Calculated properties

1. reaction cyclo[CH2CHCHCHCHCH]* → C6H6* + H* on Si-terminated TiSi(210) (axes b < c < a): harmonic transition-state theory on r2SCAN+rVV10//rev-vdW-DF2 (remark: the same calculation in rev-vdW-DF2 missed its lab check on barriers) log10 of the forward rate constant in s⁻¹ (200 °C) 9.8, log10 of the forward rate constant in s⁻¹ (300 °C) 10.6, log10 of the forward rate constant in s⁻¹ (400 °C) 11.2, log10 of the backward rate constant in s⁻¹ (300 °C, per site at unit coverages) 3.9
2. amorphous Al2O3 with 7.2 OH per nm², carrying the product of MoCl5 → MoCl4* + Cl* (with one of the surface's O pulled off it and onto the Mo in the product's settled form, so that the unit has no bond to the surface), reaction MoOCl4* + H2 → MoHCl4(OH)*, surface cell area 1.11 nm²: r2SCAN+rVV10 (remark: not checked against measurements; one patch of a glass that a learned potential made; the precursor's own reaction is doubtful; the slab has a lower form) activation barrier (from the adsorbed state) 1.94 eV, transition-state energy (relative to the separated reactants) 1.88 eV, reaction energy (from the separated reactants to the adsorbed products, with the surface annealed) 0.98 eV